Calculated properties

Calculations on GaInTeSe [No. 46] with RPBE (remark: doubtful: it includes the strain energy of another functional's geometry) yield a mixing energy relative to InGaSe2 and InGaTe2 in the I4/mcm structure of 9.028 meV atom⁻¹.

With PBEsol, we obtain for In2Ga2Te3Se [Fmm2] (remark: doubtful: the cell and its end members may not have kept one structure) a mixing energy relative to InGaSe2 and InGaTe2 in the I4/mcm structure of 7.700 meV atom⁻¹.